Computed values

crystal	space group	case	method	remark	top optical phonon [cm⁻¹]
TaNb₄Mo	Cmmm	-2% axial strain in the [100] direction	DFT-r2SCAN	without LO-TO splitting	238